First-principles data

## single N-for-O substitution in an amorphous InGaZnO4 model obtained by cooling at 270 K ps⁻¹, on a host O site, original nearest neighbours Ga (1.83 Å), Ga (1.99 Å), In (2.21 Å) and In (2.45 Å)
r²SCAN results
remark: a learned potential made the glass; not checked against measurements, and a related check on crystals missed; a single hole may be bound too weakly; one site in one model; may include the glass's own relaxation
(+/0) level's depth below the conduction band minimum: 0.91 eV
(0/-) level's depth below the conduction band minimum: 0.89 eV
(+/0) level relative to the valence band maximum: 0.27 eV
(0/-) level relative to the valence band maximum: 0.29 eV